TlBi2 (space group P6/mmm) was studied in GGA-PBEsol, where its ρλ along the c-axis equals 8.177 10⁻¹⁶ Ω m². CaNi2Ge2 (space group I4/mmm) was studied in GGA-PBEsol, where its ρλ along the c-axis equals 11.29 10⁻¹⁶ Ω m². Within GGA-PBEsol, PdAgCuIn (space group P3m1) is found to have a ρλ along the c-axis of 11.98 10⁻¹⁶ Ω m². Within GGA-PBEsol, CuAl2 (space group P-3m1) (in the NiAl2 lattice) is found to have a ρλ along the c-axis of 13.30 10⁻¹⁶ Ω m².